Computed values

compound	symmetry	case	method	remark	result	experimental value
Hf-substituted β-Ga₂O₃ (C2/m, Hf on Ga sites, Hf/(Hf+Ga) = 8.33 at.%, 3.2×10²¹ cm⁻³)	-	ordered neutral dopants, site CN = 6 (O neighbors), undoped-host lattice (r2SCAN), w/o SOC	DFT (r2SCAN)	not checked against measurements	shift of the valence band maximum on doping, referenced to the host atomic cores -0.150 eV; Bloch character retained by the valence band edge 92 %; VBM weight on Hf 0.2 %; host-core-aligned shift of the conduction band minimum (CBM) with doping 0.083 eV; spectral weight retained by the conduction band edge 95 %; Hf character of the CBM 2.2 %	-
amorphous InGaZnO_x (In/Ga/Zn molar ratio 1/1/2)	-	O atom (bonded to 2 In and 2 Zn; 3.85 Å from the defect) at interstitial H (charge -1; as a hydroxyl; nearest metals Ga at 2.3 Å, Zn at 2.4 Å, Zn at 2.5 Å, Ga at 2.6 Å and In at 2.8 Å)	HSE06 on r2SCAN geometries	such values missed their lab check; a learned potential made the glass; metals trap two of the electrons, and in HSE06 such forms are almost never as stable as charge +1; includes a lasting rearrangement of the glass	¹⁷O NMR quadrupolar coupling parameter C_Q -2.28 MHz	-
an isolated pair of neutral N and Ta atoms	-	lowest electronic state found, relative to the separate atoms	scalar-relativistic MP2	not checked against measurements; lacks spin-orbit coupling, which matters here	interatomic potential at 0.8 Å 130.9 eV; interatomic potential at 0.9 Å 72.83 eV; interatomic potential at 1 Å 39.33 eV; interatomic potential at 1.1 Å 19.74 eV; interatomic potential at 1.2 Å 7.917 eV; interatomic potential at 1.3 Å 0.517 eV	-
CH₃CH₂CH₂C* → CH₃CH₂CHC* + H* on Ir(211)	-	-	harmonic transition-state theory on r2SCAN+rVV10//rev-vdW-DF2	the same calculation in rev-vdW-DF2 missed its lab check on barriers	log10 of the rate constant of the forward reaction in s⁻¹ at 200 °C 9.9; log10 of the rate constant of the forward reaction in s⁻¹ at 300 °C 10.5; log10 of the rate constant of the forward reaction in s⁻¹ at 400 °C 10.9; log10 of the reverse rate constant in s⁻¹ at 300 °C, per site at unit coverages 5.6	-
Ni	Fm-3m	kink in the step along [011] on the (100) surface, unreconstructed, from the vicinal (11 -2 1) surface with kinks 7.3 Å apart and terraces 9.0 Å wide, mean over the Ni atoms with 8 neighbours within 2.94 Å	DFT (PBEsol)	-	outward displacement from the bulk position normal to the vicinal surface -0.06 angstrom; average relative bond-length change Δd/d_bulk -1.1 %; mean energy of the filled d states (E_F set to zero) -1.72 eV; atomic moment μ_at 0.73 Bohr magnetons	-
Chevrel phase LuMo₆S₈	-	r2SCAN-relaxed structure	r2SCAN + spin-orbit coupling + Boltzmann transport with a constant mean free path	the same calculation in r2SCAN missed its lab check; so anisotropic that a polycrystal's value can lie far from the mean	ordinary R_H at 295 K (H ∥ a, low-field limit, negative if electron-like) 12.0 ×10⁻¹⁰ m³/C; ordinary Hall resistivity per unit field ρ_H/B at 295 K for weak B along c (negative for electron-like conduction) 24.2 ×10⁻¹⁰ m³/C; orientationally averaged weak-field ordinary Hall coefficient at 295 K 16.1 ×10⁻¹⁰ m³/C	-
Si(CH3)3(N(C(CH3)(NCH3))(CH3)) adsorbed on Cu(111)	-	-	detailed balance with unit sticking on optB88-vdW//rev-vdW-DF2	the same calculation in rev-vdW-DF2 missed its lab check on binding energies	log₁₀ of the desorption rate coefficient in s⁻¹ at 200 °C 7.7; log₁₀ of the desorption rate coefficient in s⁻¹ at 300 °C 9.6; log₁₀ of the desorption rate coefficient in s⁻¹ at 400 °C 11.0	-
aqueous conversion of [Ca(HPO4)(H2O)7] (dodecahedral, singlet, ligand bound by 1 phosphoryl O, protonated at phosphoryl O) to [Ca(HPO4)(H2O)6] (pentagonal bipyramidal, singlet, ligand bound by 1 phosphoryl O, protonated at phosphoryl O)	-	balanced by liquid water; ligand, in any protonation state: phosphate	ωB97M-V/SMD//B3LYP-D4 with no outer waters	not checked against measurements	standard Gibbs free energy change at 25 °C -5.0 kJ mol⁻¹	-
α-cristobalite SiO2(101) with 4.9 NH2 per nm²	-	band of the wag of NH2 bonded to Hf and Si (the higher in wavenumber of 2 such; one mode per cell) at the reacting site after the step N-H* + HfCl4 → N-HfCl3* + HCl, 1.6 nm² cell	r2SCAN+rVV10	one of several forms of this termination; the product may have lower forms	weight of the assigned motion in the band 79 %	-
two-atom system of uncharged Rb and I in free space	-	most stable electronic state found, E = 0 for the dissociated atoms	scalar-relativistic CCSD(T)	not checked against measurements	interatomic potential at 0.4 Å 5398.8 eV; interatomic potential at 0.45 Å 3841.1 eV; interatomic potential at 0.5 Å 2833.2 eV; interatomic potential at 0.6 Å 1653.4 eV; interatomic potential at 0.7 Å 997.0 eV; interatomic potential at 0.8 Å 607.8 eV	-
O at the coincidence interface of Mo(110) with Ti-terminated TiN(111)	-	one solute atom per 0.98 nm², matched at 14:13 surface cells, rotated by 0.8°, TiN strained by 0.2% and -2.7%	DFT (PBEsol)	the same calculation in r2SCAN missed its lab check; an idealized interface, with no sites tried inside the TiN	Rice-Wang change in cleavage work per impurity atom (negative when embrittling), impurity left on the TiN side of the cleaved interface -2.11 eV	-
3C-SiC (F-43m) with Bi on 1.56% of the Si sites (7.6×10²⁰ cm⁻³)	-	periodic array of neutral dopants, at the undoped r2SCAN lattice, no spin-orbit coupling	TASK on r2SCAN geometries	not checked against measurements	Fermi level referenced to the CBM in the charged, jellium-compensated undoped cell with as many conduction electrons 0.451 eV	-
gas-phase reaction [Cd(NH2)2]2 → 2 Cd(NH2)2	-	-	CCSD(T)//PBE0-D3(BJ)	not checked against measurements	dissociation enthalpy at 298 K 123.0 kJ mol⁻¹	-
reaction Ru(dmbd)(CO)3* + O* → Ru(CO)3* + CH3C(CH2)C(CH2)(CH3)O* on Ru(0001) precovered with 5.0 O per nm²	-	1.59 nm² cell, dmbd: 2,3-dimethylbutadiene	optB88-vdW//rev-vdW-DF2	the same calculation in rev-vdW-DF2 missed its lab check on clean surfaces' barriers; only an estimate, as no saddle converged	E_act vs. separately adsorbed reactants 3.18 eV	-
amorphous InGaZnO_x (In/Ga/Zn molar ratio 3/1/2)	-	O atom (bonded to 2 In and 1 Ga; 3.89 Å from the defect) at interstitial H (charge -1; as H on metal; nearest metals Zn at 1.8 Å, In at 1.9 Å, Zn at 2.5 Å, In at 2.7 Å and Ga at 3.3 Å)	LAK on r2SCAN geometries	such values missed their lab check; a learned potential made the glass; usually not the lowest form at this charge; includes a lasting rearrangement of the glass	¹⁷O NMR quadrupolar coupling parameter C_Q -4.56 MHz	-
gas-phase dissociative ionization e⁻ + Ni(MeCp)F → NiF + MeCp⁺ + 2 e⁻	-	-	r2SCAN-D4//ωB97X-D3(BJ)	not checked against measurements; an electronic state is unsure; a ground state's spin is unsure	thermochemical threshold E_th(0 K) 11.68 eV	-
gas-phase electron-impact dissociative ionization e + ReO₂F → ReO₂⁺ + F + 2e	-	-	PBE0-D3(BJ)//ωB97X-D3(BJ)	not checked against measurements; a ground state's spin is unsure	thermochemical threshold E_th(0 K) 15.14 eV	-
reduced-density amorphous InGaZnO₄ (ρ = 4.75 g cm⁻³)	-	In atom (neighbours O at 2.02, 2.06, 2.06 and 2.11 Å; nearest metal Zn at 3.26 Å; 4.72 Å from the defect) at an O vacancy holding one H (charge 0; as H on metal; the missing O was bonded to 2 In and 1 Ga; nearest metals Ga at 1.8 Å, In at 2.2 Å, In at 2.4 Å, Ga at 3.3 Å and Zn at 3.3 Å)	DFT (r2SCAN)	not checked against measurements; a learned potential made the glass; it may ionize in a larger cell; this method's Ga and In couplings were 30 to 70% too small in two measured radicals; the isotropic part lacks core polarization; this form is never the stable one in HSE06	isotropic ¹¹⁵In HFCC 245 MHz; principal hyperfine parameter A_ii of ¹¹⁵In (smallest in magnitude) 241 MHz; principal value of A(¹¹⁵In) with the second-largest magnitude 241 MHz; principal value of A(¹¹⁵In) with the largest magnitude 253 MHz	-
the aqueous cleavage of the Si-N bond of Si(NH2)3-NH2 (a cluster model of silicon nitride) by water (helped by H3PO4)	-	3 further explicit waters, etchant at 1 mol/L, associative path	DLPNO-CCSD(T)/CBS//B3LYP-D4 plus ωB97M-V/SMD solvation	this method missed its lab check	ΔG(isolated reactants → Si–N cleavage TS4) at 25 °C -31.5 kJ mol⁻¹; relative free energy of the product complex (PC) at 25 °C, with the sum of the isolated reactants set to zero -123.0 kJ mol⁻¹	-
pristine NiAl(110)	-	C atom (in C2H3O; bonded to 3 H and C) of reacted acetic acid (split into C2H3O (on Al and Ni) and OH (on Al and Ni)), surface concentration Γ = 1.08 nm⁻²	RPBE ΔSCF on r2SCAN+rVV10 geometries	its lab check passed, but had no case like this; other products may be lower	BE(C 1s) relative to the Fermi edge with single-line experimental calibration 284.86 eV	-
gas-phase dissociative ionization e⁻ + IrMe(CO)2 → Ir(CO)2⁺ + CH3 + 2 e⁻	-	-	PBE0-D3(BJ)//ωB97X-D3(BJ)	not checked against measurements; a ground state's spin is unsure	thermochemical threshold E_th(0 K) 10.84 eV	-
polar orthorhombic (Pca21) ZrO2 with Ti on 6.25% of the cation sites	-	stress-free, one quasi-random Zr30Ti2O64 cell, uniform polarization reversal with oxygen crossing the cation planes, through Pbcm	r2SCAN+rVV10	-	mean anion displacement relative to the cations 0.708 angstrom; effective anion charge averaged over the switching path -2.02 e	-
pentatitanium trisilicide	P6₃/mcm, No. 193	-	RPBE//rev-vdW-DF2	-	ΔH_f -0.75 eV per atom	formation enthalpy -138.4 kcal/mol, or -0.7502 eV/atom (298 K)
TiAl3	I4/mmm	(001) surface, D022 structure, 17.1 Å slab, relaxed in the 1×1 cell, cut between atomic planes 2.14 Å apart, with Al outermost on one side and Ti and Al on the other, on the side cut with Al outermost, for the Al atom 2.10 Å below the outermost atom	DFT (r2SCAN)	r2SCAN probably overstates the clean faces' magnetism	outward displacement from the ideal bulk position -0.10 angstrom; lateral displacement relative to the bulk-terminated position 0.00 angstrom; partial charge from Bader analysis -0.22 e; d_min(Al-Ti) 2.704 angstrom	-